DFT results

According to r2SCAN, an O atom (bonded to 3 In; to 3 In and 1 Ga without the defect; 2.87 Å from the defect) at an O vacancy with one H 4.2 Å away (charge -1; as H on metal; the missing O was bonded to 1 In and 2 Ga; the metals nearest to the vacant site are Zn at 1.7 Å, In at 1.8 Å, In at 2.3 Å, In at 2.4 Å and Ga at 3.5 Å) in a-InGaZnO (In:Ga:Zn = 4:1:1) (remark: not checked against measurements; a learned potential made the glass; metals trap two of the electrons, and in HSE06 such forms are almost never as stable as charge +1; without the cell's charged background, about 0.2 eV higher per unit of positive charge; with the core hole its sign may differ) has an O 1s binding energy shift without final-state effects, relative to the O average in the defect-free film of -0.38 eV and a change in the atom's initial-state O 1s binding energy on introducing the defect of -0.13 eV.
According to r2SCAN, an O atom (bonded to 4 In; 3.12 Å from the defect) at interstitial H (charge +1; as a hydroxyl; nearest metals In at 2.4 Å, In at 2.7 Å, In at 2.7 Å, In at 2.8 Å and In at 2.8 Å) in In₂O₃ (amorphous) (remark: not checked against measurements; a learned potential made the glass; without the cell's charged background, about 0.2 eV higher per unit of positive charge; with the core hole its sign may differ) has an O 1s binding energy shift without final-state effects, relative to the O average in the defect-free film of 0.30 eV and a change in the atom's initial-state O 1s binding energy on introducing the defect of 0.03 eV.
According to r2SCAN, an O atom (of a hydroxyl; neighbours Ga at 1.99 Å (which has 5 O), Ga at 2.04 Å (5 O), Ga at 2.04 Å (5 O); H at 1.011 Å; 1.01 Å from the defect) at interstitial H (charge -1; as a hydroxyl; nearest metals Ga at 2.4 Å, Ga at 2.5 Å, Ga at 2.6 Å, Ga at 2.6 Å and Ga at 2.9 Å) in Ga₂O₃ (amorphous) (remark: not checked against measurements; a learned potential made the glass; metals trap two of the electrons; includes a lasting rearrangement of the glass; without the cell's charged background, about 0.2 eV higher per unit of positive charge; with the core hole its sign may differ) has an O 1s binding energy shift without final-state effects, relative to the O average in the defect-free film of -0.22 eV and a change in the atom's initial-state O 1s binding energy on introducing the defect of -0.55 eV.
According to r2SCAN, an O atom (bonded to 1 Ga and 2 Zn; 2.57 Å from the defect) at an O vacancy holding two H (charge 0; as two H on metals; the missing O was bonded to 2 In and 2 Zn; nearest metals In at 2.1 Å, Zn at 2.3 Å, In at 2.4 Å, Zn at 2.6 Å and Zn at 3.7 Å) in a-InGaZnO (In:Ga:Zn = 5:1:3) (remark: not checked against measurements; a learned potential made the glass; with the core hole its sign may differ) has an O 1s binding energy shift without final-state effects, relative to the O average in the defect-free film of 0.00 eV and a change in the atom's initial-state O 1s binding energy on introducing the defect of -0.45 eV.
At the r2SCAN level, an O atom (bonded to 1 Ga and 3 Zn; 2.69 Å from the defect) at interstitial H (charge +1; as a hydroxyl; nearest metals Ga at 2.4 Å, Ga at 2.4 Å, Zn at 2.5 Å, Zn at 2.6 Å and Zn at 2.9 Å) in amorphous Ga-Zn oxide (Ga:Zn = 1:1) (remark: not checked against measurements; a learned potential made the glass; without the cell's charged background, about 0.2 eV higher per unit of positive charge; with the core hole its sign may differ) shows an O 1s binding energy shift without final-state effects, relative to the O average in the defect-free film of 0.19 eV and a change in the atom's initial-state O 1s binding energy on introducing the defect of -0.10 eV.
According to r2SCAN, an O atom (bonded to 1 In and 2 Ga; 2.88 Å from the defect) at an O vacancy holding one H (charge +1; as H on metal; the missing O was bonded to 3 Ga; nearest metals Ga at 1.9 Å, Ga at 2.1 Å, Ga at 2.4 Å, Ga at 3.4 Å and Ga at 3.6 Å) in amorphous ternary oxide containing indium and gallium in a mole ratio of 1 to 5 (remark: not checked against measurements; a learned potential made the glass; includes a lasting rearrangement of the glass; without the cell's charged background, about 0.2 eV higher per unit of positive charge; with the core hole its sign may differ) has an O 1s binding energy shift without final-state effects, relative to the O average in the defect-free film of 0.14 eV and a change in the atom's initial-state O 1s binding energy on introducing the defect of 0.22 eV.
At the r2SCAN level, an O atom (neighbours Ga at 2.11 Å (which has 5 O), In at 2.16 Å (5 O), In at 2.18 Å (5 O), In at 2.20 Å (6 O); 3.09 Å from the defect) at an O vacancy (charge +2; the missing O was bonded to 1 Ga and 2 Zn; nearest metals Zn at 2.1 Å, Ga at 2.1 Å, Zn at 2.9 Å, In at 2.9 Å and Ga at 3.1 Å) in a-InGaZnO₄ (cooling rate 3 K/ps) (remark: not checked against measurements; a learned potential made the glass; includes a lasting rearrangement of the glass; without the cell's charged background, about 0.2 eV higher per unit of positive charge; with the core hole its sign may differ) shows an O 1s binding energy shift without final-state effects, relative to the O average in the defect-free film of -0.12 eV and a change in the atom's initial-state O 1s binding energy on introducing the defect of -0.55 eV.
At the r2SCAN level, an O atom (neighbours Zn at 1.94 Å (which has 4 O), Zn at 1.99 Å (4 O), Zn at 2.10 Å (5 O), In at 2.15 Å (6 O); 3.1 Å from the defect) at an O vacancy (charge +2; the missing O was bonded to 4 Zn; nearest metals Zn at 2.2 Å, Zn at 2.2 Å, Zn at 2.3 Å, Zn at 2.6 Å and In at 2.9 Å) in amorphous In-Zn oxide (In:Zn = 1:5) (remark: not checked against measurements; a learned potential made the glass; without the cell's charged background, about 0.2 eV higher per unit of positive charge; with the core hole its sign may differ) shows an O 1s binding energy shift without final-state effects, relative to the O average in the defect-free film of -0.10 eV and a change in the atom's initial-state O 1s binding energy on introducing the defect of -0.34 eV.